Computed values

Crystal	Space group	Case	Functional	DOS near E_F (about ±0.4 eV) [states/eV per atom]
V₄AlC₃ MAX phase	P6₃/mmc, #194	-	r2SCAN	0.393
ordered Hf₀.₅Zr₀.₅B₂	Immm, #71	-	revTPSS	0.094
Rh2Sn	Pnma	Al substituting for Sn, 1 in 8	r2SCAN	0.668
Zr3NbMoWN6	Cm	-	LAK	0.269